First-principles data

compound & symmetry & theory & result \\
\hline
Cu2Mn3TiP6O24 & P1, no. 1 & r²SCAN+U & elastic stiffness constant C45 12.9 GPa; elastic stiffness constant C46 -0.4 GPa; elastic stiffness constant C56 -4.0 GPa \\
CdCr4Se8 & F-43m & DFT-r2SCAN & Cd 4d orbital occupancy per atom 10; centroid of the occupied Cd 4d PDOS (E_F = 0) -8.45 eV; Cr 3d orbital occupancy per atom 4.7; centroid of the occupied Cr 3d PDOS (E_F = 0) -2.06 eV; Se 4p orbital occupancy per atom 4.6; centroid of the occupied Se 4p PDOS (E_F = 0) -2.64 eV \\
Zn6PdNiBa2 & Fm-3m, no. 225 & DFT-r2SCAN & optical reflectivity R at 450 nm 56 %; optical reflectivity R at 550 nm 53 %; optical reflectivity R at 633 nm 42 %; optical reflectivity R at 650 nm 41 % \\
CuV2 & P2_1/m, no. 11 & DFT-r2SCAN & volume 12.8 Å³ per atom \\
InRhMg2 & P6_3/mmc, no. 194 & DFT-r2SCAN & plasma energy ħω_p 5.58 eV; √⟨v_F²⟩ 6.26 ×10⁵ m/s; figure of merit ρ_0λ 11.1 ×10⁻¹⁶ Ω m²; minimum plasma energy ħω_p 4.90 eV; largest principal plasma frequency 5.89 eV; electrical resistivity times electron mean free path (ρ·λ) for transport along the best axis 10.4 ×10⁻¹⁶ Ω m² \\
Cu2Pt4Rh3 & C2/m, no. 12 & DFT-r2SCAN & unscreened intraband plasma energy 3.78 eV; lowest principal unscreened plasma frequency 2.82 eV; plasmonic quality factor −ε_1/ε_2 at 633 nm 0.79; α_s (opaque sample) 24 %; luminous transmittance of a 10 nm thick film 13 %; width of the hyperbolic region 0.00 eV \\
UHgCuI6 & C2, no. 5 & r²SCAN+rVV10 & mean net atomic charge of Cu from Bader analysis 0.42 e; mean net atomic charge of Hg from Bader analysis 0.40 e; mean net atomic charge of U from Bader analysis 1.89 e; mean net atomic charge of I from Bader analysis -0.45 e \\
C11H12O3 & P21 & DFT-r2SCAN & E_g (r2SCAN, no SOC) 3.94 eV \\